Simulation summary

| Compound | Symmetry | Method | Formation enthalpy [eV atom⁻¹] |
|---|---|---|---|
| rhombohedral RbYSeTe | R3m | DFT (r2SCAN) | -1.85 |
| Mg2Bi2S4IBr | Cm | PET-MAD-S 1.6 (machine-learned potential) | -1.08 |